PBEsol predicts that the (11-20) surface of ordered W0.5Mo0.5N (space group P3m1) (film thickness 8.7 Å) has a near-Fermi-level density of states (DOS, window half-width ≈ 0.2 eV) of 0.554 states/eV per atom.